Calculated properties

When Mo2WMn6Si3 (C2/m) is calculated with SevenNet-l3i5 (machine-learned potential), the ΔHf is -0.25 eV/atom.
When CoNi2Pd (#123) ((001) in-plane biaxial strain of +1%) is calculated with WC, the DOS within ~0.2 eV of EF is 1.109 states/eV per atom, the average band velocity magnitude at EF is 3.092 10⁵ m/s, the spin polarisation near the Fermi level is -67.50 % and the maximum atom-resolved spin moment is 1.872 Bohr magnetons.
When CrTa4NbC6 (#10) is calculated with PET-OMat-S (machine-learned potential), the shear modulus (VRH average) is 162.0 GPa, the VRH-averaged elastic modulus E is 409.6 GPa, the νH is 0.264, the speed of sound (longitudinal, polycrystalline) is 6.525 km/s, the polycrystalline shear wave velocity is 3.693 km/s and the elastic Debye temperature θD is 550.5 K.
When C3Te8 (#2) is calculated with rev-vdW-DF2, the volume per atom is 28.6 Å3/atom.
We ran GGA-PBEsol on Zn2In2GaGe (#1) ((001) in-plane biaxial strain of +0.8%) and found that its DOS within ~0.2 eV of EF is 0.330 states/eV per atom, its energy relative to the unstrained structure is 0.852 meV atom⁻¹ and its half-trace of the in-plane stress tensor (compression negative) is 0.868 GPa.
When RbTlZn2Bi2 (#164) is calculated with r²SCAN, the elastic modulus C33 is 25.14 GPa, the elastic modulus C44 is 12.27 GPa, the νH is 0.257, the speed of sound (longitudinal, polycrystalline) is 2.541 km/s, the polycrystalline shear wave velocity is 1.454 km/s and the elastic Debye temperature θD is 149.4 K.
We ran r²SCAN on La6C2SnSb (#225) and found that its bulk elastic modulus is 66 GPa.
We ran GGA-PBEsol on Zr2Co2Ni (#71) ((001) in-plane biaxial strain of -0.8%) and found that its DOS within ~0.2 eV of EF is 1.133 states/eV per atom, its energy relative to the unstrained structure is 1.267 meV atom⁻¹ and its half-trace of the in-plane stress tensor (compression negative) is -1.884 GPa.
When NiAs-type AlAs (P63/mmc) (-1% uniaxial strain along [0001]) is calculated with GFN1-xTB (tight binding) (remark: doubtful: it relaxed to a cell whose proportions differ from the given one's by over 8%), the energy relative to the unstrained structure is 0.401 meV atom⁻¹ and the longitudinal stress in uniaxial tension (+) or compression (−) is -1.425 GPa.
When KMgCl3 (Pm-3m) is calculated with r²SCAN, the νH is 0.252, the speed of sound (longitudinal, polycrystalline) is 5.288 km/s, the polycrystalline shear wave velocity is 3.045 km/s and the elastic Debye temperature θD is 346.6 K.
When Mn4P3 (#12) is calculated with GGA-PBEsol, the ΔHf is -0.59 eV/atom.
When C14H14N4O4 (P-1) (+4.5% biaxial strain in the (100) plane, other dimensions held) is calculated with rVV10, the energy relative to the unstrained structure is 4.006 meV atom⁻¹ and the half-trace of the in-plane stress tensor (compression negative) is 1.297 GPa.